First-principles data

As on Ga's site near the interface of Al2O3 on As-terminated GaAs(001), 2.5 Å into the GaAs from interface 2, the lower As-terminated (001) face of GaAs against Al2O3, at a site bonded to 4 As
functional: DFT-HSE06
remark: one site in one model; a metastable level; this method missed its lab check
vertical level above valence band of GaAs (charge +2 to +1): 0.43 eV
relaxation energy after the vertical transition (charge +2 to +1): 0.31 eV
vertical level above valence band of GaAs (charge +1 to +2): -0.16 eV
relaxation energy after the vertical transition (charge +1 to +2): 0.28 eV
mass-weighted displacement ΔQ between the charge states (+2/+1): 4.3 amu^½ Å